We ran r2SCAN meta-GGA on intermetallic ZrRhIrIn [I-4m2] and found that its zz component of the Ir electric-field-gradient tensor in its principal axis system is 4.68 ×10²¹ V/m², its EFG asymmetry parameter η at the Ir site is 0.00, its size of the Ir NMR quadrupolar coupling CQ is 92.3 MHz and its highest zero-field quadrupole resonance frequency of the Ir nuclei is 46.1 MHz.
We ran r2SCAN meta-GGA on intermetallic CaTiNbIr2 [I-4m2] and found that its zz component of the Ir electric-field-gradient tensor in its principal axis system is -25.5 ×10²¹ V/m², its EFG asymmetry parameter η at the Ir site is 0.13, its size of the Ir NMR quadrupolar coupling CQ is 504 MHz and its highest zero-field quadrupole resonance frequency of the Ir nuclei is 253 MHz.
When intermetallic AuSn2 [Pnnm] is calculated with r2SCAN meta-GGA, the zz component of the Au electric-field-gradient tensor in its principal axis system is 14.8 ×10²¹ V/m², the EFG asymmetry parameter η at the Au site is 0.61, the size of the Au NMR quadrupolar coupling CQ is 196 MHz and the highest zero-field quadrupole resonance frequency of the Au nuclei is 104 MHz.
When NbPtGe (niobium platinum germanide) [Pnma] is calculated with r2SCAN meta-GGA, the zz component of the Pt electric-field-gradient tensor in its principal axis system is -3.87 ×10²¹ V/m² and the EFG asymmetry parameter η at the Pt site is 0.19.
We ran r²SCAN+rVV10 on Y6IrCl10 (yttrium iridium chloride) [P-1] and found that its zz component of the Ir electric-field-gradient tensor in its principal axis system is 48.8 ×10²¹ V/m², its EFG asymmetry parameter η at the Ir site is 0.14, its size of the Ir NMR quadrupolar coupling CQ is 963 MHz and its highest zero-field quadrupole resonance frequency of the Ir nuclei is 483 MHz.
When intermetallic LaTiPt2Cu [I-4m2] is calculated with r2SCAN meta-GGA, the zz component of the Pt electric-field-gradient tensor in its principal axis system is -30.8 ×10²¹ V/m².
We ran r2SCAN meta-GGA on Ag4Au2Sn [C2/m] and found that its zz component of the Au electric-field-gradient tensor in its principal axis system is -10.5 ×10²¹ V/m², its EFG asymmetry parameter η at the Au site is 0.36, its size of the Au NMR quadrupolar coupling CQ is 139 MHz and its highest zero-field quadrupole resonance frequency of the Au nuclei is 71.1 MHz.
When intermetallic La4Mg3Al [P4/mmm] is calculated with r2SCAN meta-GGA, the zz component of the Al electric-field-gradient tensor in its principal axis system is -1.31 ×10²¹ V/m², the size of the Al NMR quadrupolar coupling CQ is 4.65 MHz and the highest zero-field quadrupole resonance frequency of the Al nuclei is 1.40 MHz.
We ran r2SCAN meta-GGA on intermetallic Sr5Ni4Zn [C2/m] and found that its zz component of the Zn electric-field-gradient tensor in its principal axis system is 6.82 ×10²¹ V/m², its EFG asymmetry parameter η at the Zn site is 0.70, its size of the Zn NMR quadrupolar coupling CQ is 20.1 MHz and its highest zero-field quadrupole resonance frequency of the Zn nuclei is 5.59 MHz.
When intermetallic CaIrZnAl [Cmc21] is calculated with r2SCAN meta-GGA, the zz component of the Ir electric-field-gradient tensor in its principal axis system is -4.97 ×10²¹ V/m² and the EFG asymmetry parameter η at the Ir site is 0.55.
We ran r2SCAN meta-GGA on CaAuF4 (calcium gold fluoride) [I4/mcm] and found that its zz component of the Au electric-field-gradient tensor in its principal axis system is -6.27 ×10²¹ V/m² and its EFG asymmetry parameter η at the Au site is 0.76.
When CeAuGe (cerium gold germanide) [P63mc] is calculated with r2SCAN meta-GGA, the zz component of the Au electric-field-gradient tensor in its principal axis system is 40.1 ×10²¹ V/m², the EFG asymmetry parameter η at the Au site is 0.00, the size of the Au NMR quadrupolar coupling CQ is 530 MHz and the highest zero-field quadrupole resonance frequency of the Au nuclei is 265 MHz.
We ran r2SCAN meta-GGA on Y2Rh3IrSi4 [P-4m2] and found that its zz component of the Ir electric-field-gradient tensor in its principal axis system is 9.12 ×10²¹ V/m², its EFG asymmetry parameter η at the Ir site is 0.00, its size of the Ir NMR quadrupolar coupling CQ is 180 MHz and its highest zero-field quadrupole resonance frequency of the Ir nuclei is 90.0 MHz.
We ran r2SCAN meta-GGA on intermetallic Pu2Pt2Sn [P4/mbm] and found that its zz component of the Pt electric-field-gradient tensor in its principal axis system is 29.4 ×10²¹ V/m² and its EFG asymmetry parameter η at the Pt site is 0.23.
When intermetallic BaPtGa4 [Cmcm] is calculated with r2SCAN meta-GGA, the zz component of the Pt electric-field-gradient tensor in its principal axis system is -4.30 ×10²¹ V/m² and the EFG asymmetry parameter η at the Pt site is 0.59.
When SrPt6B2 (strontium platinum boride) [P6/mmm] is calculated with r2SCAN meta-GGA, the zz component of the B electric-field-gradient tensor in its principal axis system is -0.16 ×10²¹ V/m², the size of the B NMR quadrupolar coupling CQ is 0.157 MHz and the highest zero-field quadrupole resonance frequency of the B nuclei is 0.078 MHz.